DFT-r2SCAN gives Th3Pd5-type Er$_3$Si$_5$ a density ρ of 7.04 g/cc, an energy above the lowest-energy combination of other phases of 10 meV per atom and a density of states at the Fermi level of 0.31 per eV per atom.
HSEsol gives GeS$_{24}$Sc$_{24}$Te$_{11}$ (Pmmm, no. 47) a density ρ of 3.79 g/cc and an energy above the lowest-energy combination of other phases of 67 meV per atom.
r2SCAN+rVV10 gives SbSrZr (P4/nmm, no. 129) a density ρ of 5.72 g/cc, a cohesive energy E$_c$ of 4.45 eV per atom and a density of states at the Fermi level of 0.328 per eV per atom.
DFT-r2SCAN predicts that Pd$_6$Sn$_9$Zr$_5$ (R3m, no. 160) has a density ρ of 7.78 g/cc, an energy above the lowest-energy combination of other phases of 59 meV per atom, a cohesive energy E$_c$ of 4.76 eV per atom and a density of states at the Fermi level of 0.14 per eV per atom.
DFT-r2SCAN gives Li17MnTiTa17O36 (Cm) a density ρ of 9.38 g/cc, an energy above the lowest-energy combination of other phases of 19 meV per atom and a cohesive energy E$_c$ of 6.35 eV per atom.
When MgSiN2 (Pna21) is measured, the density is 3140 kg/m³ (ceramic, 300 K). r2SCAN+rVV10 predicts that orthorhombic MgSiN2 (Pna21) has a density ρ of 3.16 g/cc, an energy above the lowest-energy combination of other phases of -215 meV per atom and a cohesive energy E$_c$ of 5.48 eV per atom.
DFT-r2SCAN predicts that Al$_2$CaZn$_3$ (Cmmm, no. 65) has a density ρ of 4.49 g/cc, a cohesive energy E$_c$ of 2.53 eV per atom and a density of states at the Fermi level of 0.245 per eV per atom.
DFT-r2SCAN gives Ra2CeOsO6 (Fm-3m) a density ρ of 9.37 g/cc, an energy above the lowest-energy combination of other phases of -21 meV per atom and a cohesive energy E$_c$ of 5.87 eV per atom.
r2SCAN+U gives IrO$_4$V (P2$_1$, no. 4) a density ρ of 8.30 g/cc, an energy above the lowest-energy combination of other phases of 27 meV per atom and a density of states at the Fermi level of 0.15 per eV per atom.
DFT-PBEsol gives BC$_{24}$N$_7$Zr$_{32}$ (P4/mmm, no. 123) a density ρ of 6.85 g/cc, an energy above the lowest-energy combination of other phases of 17 meV per atom and a density of states at the Fermi level of 0.20 per eV per atom.
DFT-r2SCAN predicts that Al$_4$C$_7$Si$_4$ (R-3m, no. 166) has a density ρ of 3.10 g/cc, an energy above the lowest-energy combination of other phases of 75 meV per atom and a cohesive energy E$_c$ of 5.94 eV per atom.
DFT-r2SCAN predicts that LiNi$_{16}$Si$_{24}$Te$_8$ (P3m1, no. 156) has a density ρ of 5.65 g/cc, an energy above the lowest-energy combination of other phases of 96 meV per atom, a cohesive energy E$_c$ of 4.50 eV per atom and a density of states at the Fermi level of 0.46 per eV per atom.
DFT-r2SCAN gives In$_{22}$MgS$_{48}$Sc$_8$Tc (R3, no. 146) a density ρ of 4.32 g/cc, an energy above the lowest-energy combination of other phases of 57 meV per atom and a cohesive energy E$_c$ of 4.03 eV per atom.
HSE06+D3 predicts that (NO2)8(IF6)(PF6)7 (Pm) (no spin) has a density ρ of 2.65 g/cc.
DFT-r2SCAN gives Ni$_4$YZn (P6$_2$22, no. 180) a density ρ of 7.86 g/cc, an energy above the lowest-energy combination of other phases of -6 meV per atom, a cohesive energy E$_c$ of 4.39 eV per atom and a density of states at the Fermi level of 0.64 per eV per atom.
DFT-r2SCAN gives Ag$_2$CdS$_4$Si (I-4, no. 82) a density ρ of 4.50 g/cc, an energy above the lowest-energy combination of other phases of -10 meV per atom and a cohesive energy E$_c$ of 3.49 eV per atom.
DFT-r2SCAN predicts that Ir$_2$ZnZr (Cmcm, no. 63) has a density ρ of 14.44 g/cc, an energy above the lowest-energy combination of other phases of 38 meV per atom, a cohesive energy E$_c$ of 6.05 eV per atom and a density of states at the Fermi level of 0.42 per eV per atom.
Measurements on BaSi2 (P-3m1) find a density of 4.26 g/cm³ (high-pressure form, EuGe2 type). DFT-r2SCAN predicts that trigonal BaSi$_2$ (P-3m1, no. 164) has a density ρ of 4.20 g/cc, an energy above the lowest-energy combination of other phases of 32 meV per atom, a cohesive energy E$_c$ of 4.21 eV per atom and a density of states at the Fermi level of 0.27 per eV per atom.
DFT-r2SCAN gives CsRuIrGeAs (Imm2) a density ρ of 7.66 g/cc, an energy above the lowest-energy combination of other phases of 62 meV per atom, a cohesive energy E$_c$ of 4.56 eV per atom and a density of states at the Fermi level of 0.58 per eV per atom.
DFT-PBEsol predicts that C$_8$Pb$_5$Zr$_{12}$ (P6$_3$/mmc, no. 194) has a density ρ of 8.80 g/cc, an energy above the lowest-energy combination of other phases of 20 meV per atom and a density of states at the Fermi level of 0.29 per eV per atom.
DFT-r2SCAN predicts that Ga$_5$Mn$_3$Ni$_8$ (Pm-3m, no. 221) has a density ρ of 8.51 g/cc, an energy above the lowest-energy combination of other phases of 25 meV per atom, a cohesive energy E$_c$ of 4.19 eV per atom and a density of states at the Fermi level of 0.65 per eV per atom.
DFT-r2SCAN gives GeHfPd (F-43m, no. 216) a density ρ of 10.46 g/cc, an energy above the lowest-energy combination of other phases of 82 meV per atom and a cohesive energy E$_c$ of 5.56 eV per atom.
DFT-r2SCAN gives Hf$_2$Ir$_2$La (I4/mmm, no. 139) a density ρ of 13.04 g/cc, an energy above the lowest-energy combination of other phases of -15 meV per atom, a cohesive energy E$_c$ of 7.08 eV per atom and a density of states at the Fermi level of 0.84 per eV per atom.
DFT-r2SCAN gives SeSi$_5$Zr$_4$ (Cmcm, no. 63) a density ρ of 5.49 g/cc, a cohesive energy E$_c$ of 5.80 eV per atom and a density of states at the Fermi level of 0.282 per eV per atom.
r2SCAN+rVV10 predicts that YIn30MoSe40S8 (P1) has a density ρ of 5.83 g/cc, an energy above the lowest-energy combination of other phases of 86 meV per atom and a cohesive energy E$_c$ of 3.44 eV per atom.
DFT-r2SCAN gives Al$_5$Mn$_6$Ti (Immm, no. 71) a density ρ of 4.98 g/cc, an energy above the lowest-energy combination of other phases of 17 meV per atom, a cohesive energy E$_c$ of 3.81 eV per atom and a density of states at the Fermi level of 0.47 per eV per atom.
DFT-r2SCAN gives LiCuSi2B12 (Cc) a density ρ of 3.01 g/cc, an energy above the lowest-energy combination of other phases of 28 meV per atom and a cohesive energy E$_c$ of 5.67 eV per atom.
DFT-r2SCAN predicts that Al$_3$BaOs$_3$PtZr (Pmmn, no. 59) has a density ρ of 10.50 g/cc, an energy above the lowest-energy combination of other phases of 73 meV per atom, a cohesive energy E$_c$ of 5.98 eV per atom and a density of states at the Fermi level of 0.60 per eV per atom.
r2SCAN+U+rVV10 gives Cr$_2$NiO$_7$ (Cmcm, no. 63) a density ρ of 3.08 g/cc and an energy above the lowest-energy combination of other phases of 59 meV per atom.
r2SCAN+rVV10 gives Ga$_2$N$_2$NaZr$_4$ (P3m1, no. 156) a density ρ of 5.83 g/cc, an energy above the lowest-energy combination of other phases of 127 meV per atom, a cohesive energy E$_c$ of 5.63 eV per atom and a density of states at the Fermi level of 0.35 per eV per atom.
DFT-r2SCAN predicts that AlGa$_7$O$_{12}$ (P-1, no. 2) has a density ρ of 5.68 g/cc, an energy above the lowest-energy combination of other phases of 2 meV per atom and a cohesive energy E$_c$ of 5.12 eV per atom.
r2SCAN+rVV10 predicts that S$_6$TeZn$_5$ (P4$_2$/mmc, no. 131) has a density ρ of 4.30 g/cc, an energy above the lowest-energy combination of other phases of 48 meV per atom and a cohesive energy E$_c$ of 3.21 eV per atom.